At the r2SCAN level, Bi15 Mo1 S48 Sc16 (R3) shows a shear modulus of 27 GPa and a Young's modulus of 72 GPa.
At the r2SCAN level, D019 MoIr3 shows a shear modulus of 203 GPa and a Young's modulus of 514 GPa.